Computed values

amorphous 3:2:1 indium-gallium-zinc oxide, Ga atom (bonded to 4 O at 1.81 to 1.89 Å), defect-free, quenched sample 7
functional: HSE06 on r2SCAN geometries
remark: such values missed their lab check; a learned potential made the glass
nuclear quadrupole coupling constant C_Q of ⁷¹Ga: -19.5 MHz

bare (101̄0) surface of GaN, ordered monolayer of the phosphonic acid C8H19O3P (R-PO(OH)2 → RPO3H* + H*, R = octyl, H* on a surface anion)
functional: optB88-vdW on rev-vdW-DF2 geometries
remark: not checked against measurements; a small difference, which magnifies errors; at one density or more, protons moved, so the layer isn't quite the equation's product
energy change per molecule added on taking the packing density from 2.43 to 3.04 per nm² (negative if energy is released): -6.5 eV
energy change per molecule added on taking the packing density from 3.04 to 4.06 per nm² (negative if energy is released): -2.8 eV

amorphous gallium zinc oxide with an atomic Ga:Zn ratio of 5:1, O atom (bonded to 1 Ga and 2 Zn; 3.92 Å from the defect) at an O vacancy (charge +2; the missing O was bonded to 3 Ga; nearest metals Ga at 2.0 Å, Ga at 2.2 Å, Ga at 2.2 Å, Ga at 3.1 Å and Ga at 3.6 Å)
functional: LAK on r2SCAN geometries
remark: such values missed their lab check; a learned potential made the glass
¹⁷O NMR quadrupolar coupling parameter C_Q: 4.80 MHz

amorphous In-Ga-Zn oxide (In:Ga:Zn = 2:3:1), In atom (bonded to 5 O; to 6 O without the defect; 3.72 Å from the defect) at an O vacancy holding one H (charge +1; as H on metal; the missing O was bonded to 1 In, 2 Ga and 1 Zn; nearest metals Ga at 1.8 Å, Zn at 2.2 Å, In at 2.4 Å, Ga at 3.1 Å and Zn at 3.5 Å)
functional: r²SCAN
remark: not checked against measurements; a learned potential made the glass; includes a lasting rearrangement of the glass; without the cell's charged background, about 0.2 eV higher per unit of positive charge; with the core hole its sign may differ
initial-state contribution to the In 1s binding energy shift from the average over In atoms in the defect-free film: 0.15 eV
In 1s BE shift (initial state only, same atom, defective minus pristine): 0.23 eV

O_i near the a-HfO₂/a-Al₂O₃ interface, 5.8 Å into the amorphous HfO2 from interface 1, bonded to 3 Hf + 1 O at charge +2, bonded to 4 Hf at charge -2
functional: HISS
remark: one site in one model; a metastable level in HSE06; includes a wider rearrangement of the stack; the defect moves or rebonds away from this site; not converged with the cell's size; its depth differs with its charge; the same calculation in HSE06 missed its lab check
(0/-1) charge transition level above the a-HfO₂ VBM: 2.32 eV
(-1/-2) charge transition level above the a-HfO₂ VBM: 1.41 eV

amorphous In-Zn oxide (In:Zn = 1:1), O atom (bonded to 3 In and 1 Zn at 2.07 to 2.30 Å), defect-free, quenched sample 5
functional: r²SCAN
remark: such values missed their lab check; a learned potential made the glass
¹⁷O NMR quadrupolar coupling parameter C_Q: 3.52 MHz
EFG asymmetry parameter η: 0.05

Ga₂O₃ in the amorphous phase, Ga atom (bonded to 5 O; 3.53 Å from the defect) at an O vacancy with one H 3.0 Å away (charge -1; as H on metal; the missing O was bonded to 3 Ga; the metals nearest to the vacant site are Ga at 1.0 Å, Ga at 1.8 Å, Ga at 2.5 Å, Ga at 3.0 Å and Ga at 3.2 Å)
functional: LAK on r2SCAN geometries
remark: such values missed their lab check; a learned potential made the glass; metals trap two of the electrons; includes a lasting rearrangement of the glass
nuclear quadrupole coupling constant C_Q of ⁷¹Ga: 20.1 MHz

amorphous 5:1:3 indium-gallium-zinc oxide, In atom (bonded to 5 O; 2.93 Å from the defect) at interstitial H (charge +1; as a hydroxyl; nearest metals In at 2.6 Å, In at 2.6 Å, In at 2.7 Å, In at 2.7 Å and In at 2.8 Å)
functional: LAK on r2SCAN geometries
remark: such values missed their lab check, which had only other elements; a learned potential made the glass
nuclear quadrupole interaction constant C_Q(¹¹⁵In): 279 MHz